According to HSE06+rVV10 on r2SCAN+rVV10 geometries, single Nb atom on freestanding pristine monolayer HfSe<sub>2</sub> in the 1T phase (remark: not checked against measurements; may not be converged) has an energy barrier for passing through the monolayer from the landing site of 2.31 eV.